DFT-LDA predicts that cubic ScNbIr6B (scandium niobium iridium boride) (F-43m) has a density of states within about 0.4 eV of the Fermi energy of 0.425 states/eV per atom.